DFT results

VTaMg2O6 in R3, at T = 300 K by r²SCAN+U → frequency below which heat is carried (50%) 63 cm-1, frequency below which heat is carried (90%) 136 cm-1
IrMgBiO6 in P-31c by r2SCAN → mean phonon frequency (Bi) 126 cm-1, mean phonon frequency (Mg) 245 cm-1, mean phonon frequency (Ir) 207 cm-1, mean phonon frequency (O) 437 cm-1
BaNiP2O8 in P-3 by r²SCAN+U → vibrational free energy (50 K) 89 meV/atom, vibrational free energy (100 K) 88 meV/atom, vibrational free energy (200 K) 80 meV/atom, vibrational free energy (298 K) 66 meV/atom, vibrational free energy (600 K) -8 meV/atom, vibrational free energy (1000 K) -158 meV/atom
Zr6ON in R32 by r2SCAN → phonon-limited resistivity at 300 K 150.0 μΩ cm